Simulation summary

formula	space group	system	method	remark	result
α-alumina	-	substitutional nickel impurity at the aluminum site, charge -2, spin 1/2, about C1 symmetry, nucleus: O with 3 Al at 1.78 to 1.87 Å, 2.37 Å from the atom with the most spin	r2SCAN on HSE06 geometries	in a test radical the isotropic part was over 25% off the all-electron value	isotropic ¹⁷O hyperfine constant A_iso -3.07 MHz; axial component of the ¹⁷O hyperfine tensor, (A∥ − A_iso)/2 -1.84 MHz
rutile GeO2	P42/mnm	As on Ge's site next to N on O's site, charge +1, spin 1/2, about Cs symmetry, nucleus: O with 3 Ge at 1.87 to 1.92 Å, 2.68 Å from the atom with the most spin, mean of 2 alike	DD-PBE0 on HSE06 geometries	-	isotropic ¹⁷O hyperfine constant A_iso -1.56 MHz; axial component of the ¹⁷O hyperfine tensor, (A∥ − A_iso)/2 -2.50 MHz; ¹⁷O quadrupolar coupling constant CQ 7.76 MHz; site spin magnetisation (Voronoi-cell integration) 0.011 electrons
beta-Ga2O3	C2/m	Fe on Ga's site next to Zn on Ga's site, charge 0, spin 2, on the Ga site with 4 O at a mean 1.84 Å and the Ga site with 6 O at a mean 2.00 Å, about C1 symmetry, nucleus: O with 3 Ga at 1.88 to 2.12 Å and 1 Fe at 1.99 Å, 1.99 Å from the atom with the most spin	HSE06	-	isotropic ¹⁷O hyperfine constant A_iso -8.54 MHz; axial component of the ¹⁷O hyperfine tensor, (A∥ − A_iso)/2 -1.30 MHz; ¹⁷O quadrupolar coupling constant CQ 2.27 MHz; η 0.86; site spin magnetisation (Voronoi-cell integration) 0.029 electrons; site-projected net spin of s character (PAW sphere) 0.004 electrons
MgO	Fm-3m	Sc on Mg's site next to Ti on Mg's site, charge 0, spin 3/2, about C2v symmetry, nucleus: O with 5 Mg at 2.09 to 2.12 Å and 1 Sc at 2.22 Å, 4.59 Å from the atom with the most spin, mean of 2 alike	PBEsol on HSE06 geometries	-	isotropic ¹⁷O hyperfine constant A_iso -0.06 MHz; axial component of the ¹⁷O hyperfine tensor, (A∥ − A_iso)/2 -0.31 MHz; ¹⁷O quadrupolar coupling constant CQ -0.19 MHz; site spin magnetisation (Voronoi-cell integration) 0.014 electrons
rutile TiO2	P42/mnm	Pt on Ti's site, charge +1, spin 1/2, about C1 symmetry, nucleus: O with 2 Ti at 1.94 to 2.02 Å and 1 Pt at 1.97 Å, 2.76 Å from the atom with the most spin	DD-PBE0 on HSE06 geometries	-	isotropic ¹⁷O hyperfine constant A_iso -0.15 MHz; axial component of the ¹⁷O hyperfine tensor, (A∥ − A_iso)/2 -4.82 MHz; ¹⁷O quadrupolar coupling constant CQ -6.74 MHz; site spin magnetisation (Voronoi-cell integration) 0.028 electrons
HZO (HfZrO4)	Pc, No. 7	substitutional lanthanum impurity at the zirconium site complexed with a substitutional tungsten impurity at the hafnium site, polar orthorhombic phase, Hf and Zr in alternate (001) planes, charge 0, spin 1/2, about C1 symmetry, nucleus: O with 1 W at 1.94 Å, 1 Zr at 2.24 Å and 1 Hf at 2.25 Å, 1.94 Å from the atom with the most spin	r2SCAN on HSE06 geometries	in a test radical the isotropic part was over 25% off the all-electron value	isotropic ¹⁷O hyperfine constant A_iso -5.12 MHz; axial component of the ¹⁷O hyperfine tensor, (A∥ − A_iso)/2 -8.81 MHz
rutile tin dioxide	-	substitutional mercury impurity at the tin site, charge 0, spin 1, about D2h symmetry, nucleus: O with 2 Sn at 2.04 Å and 1 Hg at 2.13 Å, 2.13 Å from the atom with the most spin, mean of 2 alike	r2SCAN on HSE06 geometries	in a test radical the isotropic part was over 25% off the all-electron value	isotropic ¹⁷O hyperfine constant A_iso -39.8 MHz; axial component of the ¹⁷O hyperfine tensor, (A∥ − A_iso)/2 -16.7 MHz
ferroelectric orthorhombic hafnium oxide	-	substitutional yttrium impurity at the hafnium site complexed with an oxygen vacancy, charge 0, spin 1/2, on the O site with 3 Hf at a mean 2.10 Å, about C1 symmetry, nucleus: O with 3 Hf at 2.07 to 2.16 Å and 1 Y at 3.01 Å, 4.76 Å from the atom with the most spin	r2SCAN on HSE06 geometries	the electron may be partly the host's own; in a test radical the isotropic part was over 25% off the all-electron value	isotropic ¹⁷O hyperfine constant A_iso -12.3 MHz; axial component of the ¹⁷O hyperfine tensor, (A∥ − A_iso)/2 -3.65 MHz
monoclinic zirconia	P21/c, No. 14	substitutional chlorine impurity at the oxygen site complexed with an oxygen self-interstitial, charge -2, spin 1/2, on the O site with 3 Zr at a mean 2.09 Å, about C1 symmetry, nucleus: O with 3 Zr at 2.10 to 2.19 Å and 1 O at 2.37 Å, part of the defect, 3.4 Å from the atom with the most spin	HSE06	-	isotropic ¹⁷O hyperfine constant A_iso -3.29 MHz; axial component of the ¹⁷O hyperfine tensor, (A∥ − A_iso)/2 -0.88 MHz; ¹⁷O quadrupolar coupling constant CQ -1.78 MHz; η 0.36; site spin magnetisation (Voronoi-cell integration) 0.009 electrons; local p-channel spin population (PAW-sphere projection) 0.003 electrons
C-type yttrium oxide	-	substitutional aluminum impurity at the yttrium site, charge +1, spin 1/2, on the Y site with 6 O at a mean 2.28 Å, about C1 symmetry, nucleus: O with 1 Al at 1.87 Å and 3 Y at 2.39 to 2.57 Å, 2.77 Å from the atom with the most spin	r2SCAN on HSE06 geometries	in a test radical the isotropic part was over 25% off the all-electron value	isotropic ¹⁷O hyperfine constant A_iso -15.3 MHz; axial component of the ¹⁷O hyperfine tensor, (A∥ − A_iso)/2 -18.2 MHz
alpha-quartz silica	P3221, No. 154	substitutional gallium impurity at the silicon site complexed with a substitutional magnesium impurity at the silicon site, charge 0, spin 1/2, about C1 symmetry, nucleus: O with 1 O at 1.33 Å and 1 Mg at 2.13 Å, part of the defect and with the most spin	DD-PBE0 on HSE06 geometries	-	isotropic ¹⁷O hyperfine constant A_iso -71.1 MHz; axial component of the ¹⁷O hyperfine tensor, (A∥ − A_iso)/2 -120 MHz; ¹⁷O quadrupolar coupling constant CQ 18.5 MHz; site spin magnetisation (Voronoi-cell integration) 0.701 electrons